{"formula": "Al3 Cu2", "sg": "P-3m1", "case": "freestanding NW (wire axis ∥ [10-10], D = 0.62 nm), wire stoichiometry Al9Cu6, 15 atoms in the 1D unit cell, temperature 300 K, axial current flow", "xc": "r²SCAN", "remark": "not checked against measurements; magnetic here, unlike the bulk, perhaps spuriously; another spin state competes", "ballistic conductance G_b with E_F shifted by -0.2 eV [G₀]": 2.93, "ballistic conductance G_b with E_F shifted by -0.1 eV [G₀]": 2.71, "ballistic conductance G_b with E_F shifted by +0.1 eV [G₀]": 1.46, "ballistic conductance G_b with E_F shifted by +0.2 eV [G₀]": 2.73}